DFT results

Compound, System, Functional, Remark, +1/0 trap level above the germanium valence band edge [eV], 0/-1 trap level above the germanium valence band edge [eV]
a Ge dangling bond (backed by three Ge) near the interface of GeO2 on Ge(110), 0.9 Å into the Ge from interface 1, r²SCAN, one site in one model; one charge is only metastable; the same calculation in HSE06 failed its lab check on Si and SiC, -0.40, -0.10